Calculated properties

With PBE0, we obtain for Li3LaN2 (Ia-3) a total magnetic moment per atom of 0.00 μB per atom.
With DFT (r2SCAN), we obtain for SrCu9Al4 (R-3m) a bulk modulus B0 of 99 GPa.
With r2SCANh, we obtain for Cu12Hg5BeIn12S30 (Cm) a total magnetic moment per atom of 0.00 μB per atom.
Calculations on K6Sc7Zr14O14N14 (R3) with DFT (r2SCAN) yield a total magnetic moment per atom of 0.00 μB per atom.
With DFT (r2SCAN), we obtain for Bi2O3 (Ia-3) a total magnetic moment per atom of 0.00 μB per atom.
Calculations on HgInGaSnP4 (I-4) with a fit to the RPA's screening (on r2SCAN's bands) yield a screening parameter μ of 1.21 Å⁻¹.
Calculations on AlIrCl6 (R3) with r2SCAN+rVV10 yield a V/N of 22.0 A^3/atom.
With DFT (r2SCAN), we obtain for NaSi19C18H15 (P1) a total magnetic moment per atom of 0.00 μB per atom.
With DFT (r2SCAN), we obtain for Rh2O3 (Ia-3) a V/N of 10.9 A^3/atom.
With DFT (PBEsol), we obtain for Ca2Bi2Mg2O9 (P-3c1) a total magnetic moment per atom of 0.00 μB per atom.
With DFT (r2SCAN), we obtain for PdAuIn2(111) (Fm-3m) a surface energy per unit area of 0.60 J m⁻².
Calculations on YTcSi2(061) (Cmcm) with DFT (r2SCAN) yield a surface energy per unit area of 1.43 J m⁻².
With DFT (r2SCAN), we obtain for WRe2C2 (P6_3/mmc) a G of 281 GPa and an elastic modulus of 689 GPa.
Calculations on Ge11MoTe8Se4 (P3m1) with r2SCAN+rVV10 yield a formation energy from the elements of -0.03 eV atom⁻¹.
Calculations on KBa7Ir4Ta4O24 (P-43m) with DFT (r2SCAN) yield a D_calc of 9.03 g/cm3, a cohesive energy per atom of 6.19 eV atom⁻¹ and an electronic density of states at the Fermi level N(EF) of 0.285 per eV per atom.
Calculations on the (11-1) surface of In2GeTe6 (C2/c) with r2SCAN+rVV10 yield a surface energy per unit area of 0.19 J m⁻².
Calculations on HfGe (Pnma) with DFT (r2SCAN) yield a D_calc of 11.49 g/cm3, a decomposition energy ΔEd (compound minus competing phases) of 2 meV per atom, a cohesive energy per atom of 5.81 eV atom⁻¹ and an electronic density of states at the Fermi level N(EF) of 0.17 per eV per atom.
Calculations on CsSeH (Cmc2_1) with hybrid DFT (HSE06) yield a calculated energy band gap of 3.76 eV.
With RPBE, we obtain for eta2-CuAl(20-1) (C2/m) a surface energy per unit area of 1.15 J m⁻².
With DFT (r2SCAN), we obtain for Chevrel-phase PrMo6S8 (remark: 4f levels left out) a calculated energy band gap of 0.00 eV. As measured, PrMo6S8 (R-3) has a band gap of 0 eV (Chevrel, a metal, no gap).
With DFT (r2SCAN), we obtain for Zr7NbNi4Pd4Sn8 (Imm2) a G of 69 GPa and an elastic modulus of 177 GPa.
Calculations on Ba4Mo3S7 (Fm-3m) with hybrid DFT (HSE06) yield a calculated energy band gap of 1.70 eV.
With r2SCAN+U, we obtain for Sr6Ti5O14(O2)2 (P2_1/c) a V/N of 12.2 A^3/atom.
Calculations on SrPdIn2 (Cmcm) with DFT (r2SCAN) yield a V/N of 24.7 A^3/atom.